Simulation summary

Compound  Case  Theory  Remark  Transition level above valence band of monoclinic HfO2 (-1/-2) [eV]
defect complex V_O + 2 H near the heterointerface of a monoclinic HfO2(001) film on amorphous SiO2  d = 1.5 Å from interface 1 into m-HfO2  r2SCAN meta-GGA  one site in one model; one charge is only metastable; the same calculation in HSE06 missed its lab check  4.67